An O atom (neighbours Ga at 2.05 Å (which has 5 O), In at 2.16 Å (5 O), In at 2.21 Å (4 O), In at 2.23 Å (5 O); 2.44 Å from the defect) at an O vacancy (charge 0; the missing O was bonded to 2 In and 1 Ga; nearest metals In at 2.4 Å, In at 2.5 Å, Ga at 3.1 Å, Ga at 3.4 Å and In at 3.5 Å) in a-InGaZnO₄ at a low density of 5.24 g/cm³ (1 eV broadening, energies calibrated against the measured ZnO peak) was studied in r²SCAN with half a core hole (remark: such values missed their lab check; a learned potential made the glass), where its O K-edge onset energy (σ = 0.25 Mb) equals 531.63 eV, its normalized first moment of the O K-edge XAS spectrum over 528–548 eV equals 538.43 eV, its energy of the 1st of 4 peaks in the oxygen K-edge X-ray absorption spectrum equals 533.6 eV, its E_peak (O K-edge XAS, 2nd of 4 peaks) equals 537.0 eV, its O K-edge XANES peak position (peak 3 of 4) equals 542.1 eV and its O K-edge XANES peak energy (peak 4 of 4) equals 546.0 eV.